Computed values

[rev-vdW-DF2] a single Ru adatom on Si(100)-(2×1), with one NH2 and one H on each dimer, and every NH2 on the same side of the row, including any reaction with the surface (remark: the same calculation in r2SCAN+rVV10 missed its lab check; may include a change of the surface itself; an atom lies within the surface; it reacts with the surface, and a lower structure may well be missing): binding energy against the free atom (positive if bound) = 5.43 eV